Calculated properties

CdZnSeTe (P3m1) / DFT-PBEsol / calculated E_g 0.00 eV
ZrVS2Se2 (Pm), two-dimensional crystal, 2-layer / PBE+D3(BJ) / net magnetization 0.18 μB/atom
Ga4AlN3P2 (R3m), (11-20) surface, 6.8 Å film / DFT (LDA) / electron affinity 4.24 eV
ZnSnO3 (C2/m) / DFT-PBE / CBM effective mass 0.25 m_0